{"compound": "CsPtGe2Sb", "space_group": "I4mm", "method": "r2SCAN+rVV10", "magnetization M [μB/atom]": 0.0}
{"compound": "TiWB4", "space_group": "P6/mmm", "method": "r2SCAN meta-GGA", "computed band gap [eV]": 0.0}
{"compound": "Si: the Si(001) surface with 1 As, 1 Si and 2 H added, structure 1b0a3d", "method": "Our DFT code (PBEsol)", "E − E_initial [eV]": -1.58}
{"compound": "K2SiS3", "space_group": "C2/m", "method": "DD-r2SCANH", "difference between the lowest direct and fundamental band gaps (E_dir − E_g) in DD-r2SCANH [eV]": 0.09}
{"compound": "HfO2: monoclinic HfO2 with 1 Si added, and 1 Hf and 2 O removed, in charge state +2, structure cd27c0", "method": "Our DFT code (PBEsol)", "E − E_initial [eV]": 0.21}
{"compound": "B2 PdBe(110)", "method": "r2SCAN meta-GGA", "WF [eV]": 5.1}
{"compound": "Ruddlesden-Popper Ba2SnO4", "space_group": "I4/mmm", "method": "HSE06 hybrid DFT", "computed lowest direct bandgap [eV]": 4.82}
{"compound": "Ca2AgSi2", "space_group": "Cmcm", "method": "r2SCAN meta-GGA", "cell volume per atom [Å³/atom]": 23}
{"compound": "CuGaO2 (dopant: N, doping density: 10^15/cm³, growth: 900 °C at anion share 0.9 and Cu share 1)", "method": "VASP (PBEsol with hybrid band edges)", "log10(compensating charge concentration [cm^-3])": 19.39}
{"compound": "Cs2Zn3O4", "space_group": "C2/c", "method": "r2SCAN+rVV10", "magnetization M [μB/atom]": 0.0}
{"compound": "ScInP2S6", "space_group": "P-3", "method": "HSE06+D3", "cell volume per atom [Å³/atom]": 23}
{"compound": "Zn3Be2Se5", "space_group": "C2", "method": "HSE06 hybrid DFT", "computed band gap [eV]": 3.3}
{"compound": "Rb26Si6O25", "space_group": "P3", "method": "r2SCAN meta-GGA", "cell volume per atom [Å³/atom]": 22}
{"compound": "BaBe2N2", "space_group": "I4/mcm", "method": "r2SCAN meta-GGA", "magnetization M [μB/atom]": 0.0}
{"compound": "ThUSi", "space_group": "P4/nmm", "method": "r2SCAN meta-GGA", "formation enthalpy [eV/atom]": -0.4}
{"compound": "LiPr2Ni2", "space_group": "P4/mbm", "system": "(310) surface, no spin", "method": "r2SCAN meta-GGA", "WF [eV]": 2.9}